First-principles data

[VOF<sub>5</sub>]²⁻, H⁺/[VF<sub>5</sub>(OH)]²⁻ couple in aqueous solution
functional: ωB97M-V/SMD//B3LYP-D4 with no outer waters
remark: this method missed its lab check; the method's mean absolute error on like measurements is 0.49 V
standard reduction potential vs SHE: 1.10 V

the gas-phase insertion WO2Cl2 + SiHCl → WO2(SiHCl2)Cl
functional: ωB97M-V//ωB97X-D3(BJ)
remark: this method missed its lab check on transition metals' reaction enthalpies
reaction enthalpy at 298 K: -156.6 kJ/mol
Gibbs energy of reaction at 100 °C and 1 bar: -95.2 kJ/mol
Gibbs energy of reaction at 200 °C and 1 bar: -77.7 kJ/mol
Gibbs energy of reaction at 300 °C and 1 bar: -60.1 kJ/mol
Gibbs energy of reaction at 400 °C and 1 bar: -42.5 kJ/mol

Be-doped polar orthorhombic Hf<sub>0.5</sub>Zr<sub>0.5</sub>O<sub>2</sub> (Pca2₁) with Be on 3.12% of cation sites and charge-compensating vacancies on 1.56% of O sites, Zr<sub>16</sub>Hf<sub>15</sub>BeO<sub>63</sub> SQS supercell, one configuration, matched to the polar phase's (001) plane at +2% biaxial strain, own lowest-energy orientation
functional: HSE06 on r2SCAN+rVV10 geometries
remark: not checked against measurements
highest filled level relative to the polar Pca21 film's (aligned at the anions): -0.04 eV
lowest empty level relative to the polar Pca21 film's (aligned at the anions): 0.05 eV

clean Cu(111), surface Cu atom (bonded to 9 Cu, and to Al of the adsorbate; 0.1 Å above the adsorbate-free surface's top heavy atom) beside the adsorbed product of the step AlMe2(OiPr) → AlMe(OiPr)* + Me*, coverage 1.14 × 10¹⁴ cm⁻²
functional: PBEsol ΔSCF on r2SCAN+rVV10 geometries
remark: its lab check passed, but had no case like this; the product may have lower forms
core-level Cu 2p3/2 binding energy (from the Fermi level, calibrated to one measured line): 932.57 eV
core-level Cu 2p3/2 binding-energy shift (relative to the substrate's own line): -0.24 eV

the aqueous cleavage of the Si-C bond of Si(OH)2-CH2 in the ring Si(OH)2CH2(SiH2CH2)2 (a cluster model of SiC or SiCO) by HF, 3 further explicit waters, etchant at 1 mol/L, an alternative to the lowest path found, dissociative path
functional: LC-ωPBE-D3(BJ)/SMD//B3LYP-D4
remark: this method missed its lab check
Gibbs energy barrier at 25 °C (largest rise from the reactants or any minimum reached first): 183.6 kJ/mol

beta-Ga<sub>2</sub>O<sub>3</sub>, Hg<sub>Ga</sub>, charge +1, spin 1, on the Ga site with 6 O at a mean 2.00 Å, about Cs symmetry, nucleus: Hg with 6 O at 2.09 to 2.20 Å, part of the defect and with the most spin
functional: HSE06
remark: the isotropic part lacks core polarization
isotropic ¹⁹⁹Hg hyperfine coupling a: -1707 MHz
axial ¹⁹⁹Hg hyperfine coupling b (A∥ = a + 2b): -17.9 MHz

vapor-phase ligand metathesis of MoH(O)<sub>2</sub>F with SiH<sub>4</sub> giving MoH<sub>2</sub>(O)<sub>2</sub> and SiH<sub>3</sub>F
functional: ωB97X-D3(BJ)
Mo-H distance (new bond in the first product): 1.72 Å
Mo-H Mayer bond order (new bond in the first product): 0.94
Hirshfeld charge on the Mo in the first product: 0.86 e
Si-F distance (new bond in the second product): 1.61 Å
Si-F Mayer bond order (new bond in the second product): 1.06
Hirshfeld charge on the Si in the second product: 0.43 e

glassy As<sub>2</sub>Se<sub>3</sub>, one H2 molecule, closest guest–host pair H···Se at 2.46 Å, in one cell's bottleneck centred 2.39 Å from the nearest atom of the glass without the guest
functional: PBE0-D3(BJ) on r2SCAN+rVV10 geometries
remark: not checked against measurements; a learned potential made the glass; a lower path may be missing; the top is approximate, as no saddle converged
barrier to permeation (highest point of the easiest path through the glass, relative to the free gas): 0.29 eV
barrier to diffusion (highest point of the easiest path through the glass, relative to the lowest site): 0.45 eV

Si(100)-(2×1) slab fully Br-capped at the dimers, one Br per dimer atom, etch step (*Si)2SiBr2 + HBr(g) → (*Si)SiBr3 + *SiH (HBr breaking the Si-Si back bond; once the site has reacted with 1 Br2), A = 1.18 nm² per surface cell
functional: RPBE//r2SCAN+rVV10
remark: not checked against measurements; includes the strain of a crowded layer; one ligand starts as a bridge to another atom; other bonds change too
reaction energy (from the separated reactants to the product): 1.23 eV
reaction energy (from the separated reactants to the product, at the best site found): 0.53 eV

the reaction Si2Cl6* → 2 SiCl3* on Ni/Si-terminated NiSi(111) precovered with 1.7 CH2CHCH2 per nm², 1.16 nm² cell
functional: optB88-vdW//rev-vdW-DF2
remark: the same calculation in rev-vdW-DF2 missed its lab check on clean surfaces' barriers; the layer rearranges into a higher form than its reference, and a lower one may exist; DFT didn't follow the whole path
activation barrier from the adsorbed reactant: 1.22 eV
energy of the transition state relative to the gas-phase reactant: 0.38 eV

interstitial Cl in loosely packed, low-density amorphous InGaZnO<sub>4</sub> (5.24 g/cm³), where at net charge -1 it sits as a chloride ion forming a 2.52 Å Cl–Zn bond plus 2.70 Å and 2.87 Å Cl–In bonds, electron chemical potential at the CBM, referred to (1/2)Cl<sub>2</sub>
functional: DD-PBE0
remark: a learned potential made the glass; not checked against measurements; one site in one model; includes a lasting rearrangement of the glass
formation energy (charge -1): -2.04 eV

F-modified AlN(0001) surface (3 F per 4 top Al) after exchanging 4.0 N per nm² for 3 F each, reaction N(surface) + 3 HF(g) → 3 F(surface) + NH3(g), A = 1.00 nm² per surface cell
functional: rev-vdW-DF2//r2SCAN+rVV10
remark: not checked against measurements; a rebuilt layer, which a real surface needn't reach; the polar slab has an unscreened field
mean reaction energy (from zero up to this coverage): -4.07 eV
mean reaction energy (from 3.0 per nm² up to this coverage): -3.61 eV

amorphous gallium-zinc oxide (5:1 Ga:Zn), O atom (neighbours Ga at 1.87 Å (which has 4 O), Ga at 1.89 Å (4 O), Ga at 2.03 Å (5 O), Zn at 2.49 Å (5 O)), pristine structure from quench run 8
functional: r2SCAN ΔSCF
remark: not checked against measurements; a learned potential made the glass
core-level O 1s binding-energy shift (relative to its element's mean in the defect-free film): 0.02 eV

a 3-atom Zn cluster on bare NiAl(110), lowest form found, unreacted with the surface
functional: r2SCAN+rVV10
remark: this method missed its lab check
binding energy per atom against isolated adatoms (positive if bound): 0.06 eV
energy to detach one atom as an isolated adatom: 0.15 eV
energy per atom relative to the bulk metal: 0.10 eV
binding energy per atom against free atoms (positive if bound): 1.58 eV

O-deficient site (V_O) with 2 F added, close to the a-SiO<sub>2</sub>/a-InGaZnO<sub>4</sub> interface, depth in a-InGaZnO<sub>4</sub> = 1.2 Å, relative to interface 2
functional: r²SCAN
remark: one site in one model; includes a wider rearrangement of the stack; a lower structure may be missing; not checked against measurements
binding energy (positive if bound) relative to 2 separate atoms of interstitial F 5.1 Å into the amorphous InGaZnO4 (Fermi level at the VBM of amorphous InGaZnO4): 2.98 eV

Cu transport along the coincidence interface of Rh(111) with SiO<sub>2</sub>(0001) (α-quartz, O-terminated), 13:4 heterointerface supercell, azimuthal angle 13.9°, misfit strain of -1.5% and -1.5% accommodated in SiO<sub>2</sub>
functional: r²SCAN
remark: this method missed its lab check; an idealized interface
energy of the substitutional Cu above the most stable state of Cu there: 0.00 eV
energy of the pair of substitutional Cu and a vacancy on Rh sites above the most stable state of Cu there: 0.36 eV
energy of the Cu interstitial or interstitialcy above the most stable state of Cu there: 0.16 eV